SiO₂(101) (α-cristobalite, 4.9 single silanols/nm²), band of the umbrella of CH3 bonded to Si (3 modes per cell) at the reacting site before the step O-SiMe3* + WF6 → O-WF5* + SiMe3F (earlier: SiMe3(NMe2) binds at O-H and loses NMe2 as HNMe2), cell area 1.6 nm² by r2SCAN+rVV10 (remark: such values missed their lab check in r2SCAN+rVV10) => intensity-weighted centroid of the harmonic frequencies 1272 1/cm, vibrational wavenumber in the harmonic approximation with hydrogen exchanged for deuterium 1013 1/cm
2H-WS₂ (P6₃/mmc, #194), N-vacancy pair (N_S–V_S), 2H polytype, at the measured lattice, charge -1, C1 symmetry, local vibrational mode: the 3rd highest of 4 by GGA-PBEsol => harmonic wavenumber 546 1/cm